Computed values

| compound | case | method | remark | result |
|---|---|---|---|---|
| S at the (20-21)[1-210] symmetric tilt grain boundary in hcp Ru | one solute atom per 0.72 nm² | RPBE | only its sign in r2SCAN was checked against measurements | ΔW_sep per solute atom (Rice-Wang), as-cleaved solute site, negative for embrittlement -2.47 eV |
| sapphire (aluminium oxide) | Pt_{Al} center, total magnetic moment 0 μB for q = +1 and 1 μB for q = 0 | r2SCAN | such energies were too low in their lab check | vertical transition energy for radiative electron capture, initial charge state +1 2.20 eV; vertical defect-to-conduction-band transition energy, initial charge 0 5.28 eV; vertical transition energy for radiative hole capture, initial charge state 0 1.87 eV; vertical excitation energy from the VBM to the defect level, initial charge state +1 4.95 eV |
| tungsten disulphide (WS2) | W knock-on, polytype 2H, knock-on atom with 6 bonds to S, 150-atom box at 0 K, r2SCAN+rVV10 cell parameters, knock-on direction roughly 3° from [-1010] and 38° away from heading toward a bonded neighbor, S atom 1.9 Å ahead lying 1.5 Å off the launch axis | r2SCAN molecular dynamics | not checked against measurements; run without spin, though a magnetic state lies lower | stored energy of the relaxed damage for a recoil energy of 32.6 eV 10.33 eV |
| Ga-Zn-O in the amorphous phase (Ga:Zn at. ratio 2:1) | O atom (bonded to 3 Ga; 2.70 Å from the defect) at an O vacancy (charge +2; the missing O was bonded to 2 Ga and 1 Zn; nearest metals Ga at 1.9 Å, Ga at 2.1 Å, Zn at 2.5 Å, Ga at 3.4 Å and Ga at 3.5 Å) | HSE06 on r2SCAN geometries | such values missed their lab check; a learned potential made the glass | ¹⁷O quadrupolar coupling constant C_Q 4.33 MHz |